Calculated properties

* MgZn6O7 [Cm, #8], biaxially strained by +0.5% in the (001) plane: DFT-PBE computed minimum vertical band gap 0.919 eV
* MoTe2, 2D sheet: PET-OMAD-S (machine-learned potential) (remark: without LO-TO splitting) maximum zone-center phonon frequency (no LO-TO splitting) 293 cm-1
* Sn2Si3Ge5 [Imm2, #44]: DFT (LDA) (remark: doubtful: the gap is so narrow that the bands may be inverted) m_h* (harmonic average over directions) 0.099 m_0
* In2GaAlN4 [Pm, #6], under uniaxial strain of +2% in the [010] direction: DFT-r2SCAN longest Al–neighbour distance in the first coordination sphere 2.001 angstrom, ⟨ε_⊥⟩ -0.547 %
* SnHfSi2O8 [Imm2], +0.8% biaxial strain in the (001) plane: GLLB-SC computed minimum vertical band gap 5.561 eV
* In4S5Se [C2, #5]: DFT-PBE mean atomic volume 23 Å3/atom
* Zr4S5Se3, 2D sheet: DFT-r2SCAN electron affinity 5.3 eV
* Al2AsN [Cm], +1% biaxial strain in the (010) plane: DFT-PBEsol electronic density of states near the Fermi level (within about 0.2 eV) 0.060 states/eV per atom, energy difference ΔE with respect to the unstrained lattice 1.571 meV atom⁻¹, average in-plane stress (tensile positive) 1.530 GPa
* Co6GeSi5 [Pmm2, #25], under uniaxial strain of -2.25% in the [001] direction: LAK electronic density of states near the Fermi level (within about 0.4 eV) 0.393 states/eV per atom, spin polarization near the Fermi level -39.22 %, maximum site-projected spin moment 0.816 μB
* TaReB4 [P-6m2, #187]: SevenNet-l3i5 (machine-learned potential) frequency of the lowest Γ-point optical mode (negative values denote imaginary frequencies) -197.5 cm-1
* Lu2Se3 [R-3c]: DFT-r2SCAN ρ 7.180 g cm⁻³, mean nearest-neighbour distance 2.775 angstrom, cell parameter a 7.015 angstrom, c lattice constant 19.11 angstrom, ⟨d_NN⟩ (Se site, 4-fold coordination) 2.809 angstrom
* CoNi3Si8 [C2/m, #12], under uniaxial strain of +1% in the [010] direction: DFT-r2SCAN electronic density of states near the Fermi level (within about 0.4 eV) 0.185 states/eV per atom
* AlPN2, 2D sheet, in-plane ε_xx = ε_yy = -0.8%: PBE+D4 (remark: doubtful) m_h* (harmonic average over directions) 1.449 m_0
* cubic perovskite NaMgF3: DFT-r2SCAN computed minimum vertical band gap 7.517 eV
* hexagonal GaTe: DFT (LDA) frequency of the lowest Γ-point optical mode (negative values denote imaginary frequencies) 18.00 cm-1
* WS2, sheet: DFT-PBE (remark: without LO-TO splitting) maximum zone-center phonon frequency (no LO-TO splitting) 425 cm-1